Computed values

rhombohedral AgBiSe2 (R-3m, No. 166), (0001) facet, a half-occupied layer of Ag termination above Se by r2SCAN meta-GGA → tensile surface stress averaged over directions -0.6 N/m
NiAs-type LaI, (10-10) facet, I termination above 2 La by r2SCAN+rVV10 → tensile surface stress averaged over directions 0.2 N/m
Sb4(P2Se6)3 (P2_1/c, No. 14), (100) facet, Se (out of 3 Se) termination above Sb, P, Se, 2 Se (out of 3 Se) and Se by r2SCAN+rVV10 → tensile surface stress averaged over directions 0.3 N/m
Ba2CaF6 (barium calcium fluoride) (Immm, No. 71), (001) facet, Ba termination above 2 F by r2SCAN meta-GGA → tensile surface stress averaged over directions 0.6 N/m
La2HfVN5 (Cmc21), (100) surface, ending in La2HfVN5 over La2HfVN5 by r2SCAN meta-GGA → tensile surface stress averaged over directions 0.1 N/m
Ni3Sn4 (C2/m), (010) surface, ending in Ni3Sn4 over Ni3Sn4 by r2SCAN meta-GGA → tensile surface stress averaged over directions 1.7 N/m
UMoC2 (uranium molybdenum carbide) (Pnma, No. 62), (001) facet, C termination above U by r2SCAN meta-GGA → tensile surface stress averaged over directions -1.0 N/m
NbPtGe (niobium platinum germanide) (Pnma, No. 62), (210) facet, Ge termination above Nb by r2SCAN meta-GGA → tensile surface stress averaged over directions 3.2 N/m
Sn2O3 (tin oxide) (C2/m, No. 12), (10-1) facet, O termination above SnO by r2SCAN+rVV10 → tensile surface stress averaged over directions 0.1 N/m
CuSnIrS4 (copper tin iridium sulfide) (Imma, No. 74), (100) facet, a half-occupied layer of Sn termination above S by r2SCAN meta-GGA → tensile surface stress averaged over directions 0.2 N/m
Co-Al compound Co5Al6 (Immm, No. 71), (100) facet, Co5Al6 termination above Co5Al6 by r2SCAN meta-GGA → tensile surface stress averaged over directions 1.5 N/m
BaCo2(PO4)2 (R-3, No. 148), (0001) facet, a half-occupied layer of Ba termination above O by r2SCAN+U → tensile surface stress averaged over directions -0.3 N/m
Cu2HgSiTe2Se2 (C2, No. 5), (001) facet, a half-occupied layer of Hg termination above Te by r2SCAN+rVV10 → tensile surface stress averaged over directions 0.3 N/m
CsCl-type LuCd (Pm-3m), (110) surface, ending in LuCd over LuCd by r2SCAN meta-GGA → tensile surface stress averaged over directions 1.0 N/m
La-Rh-In compound La2Rh2In (P4/mbm, No. 127), (201) facet, Rh termination above La by r2SCAN meta-GGA → tensile surface stress averaged over directions 0.9 N/m
TbNi2B2C (I4/mmm, No. 139), (112) facet, B termination above TbNi2C by r2SCAN meta-GGA → tensile surface stress averaged over directions 1.8 N/m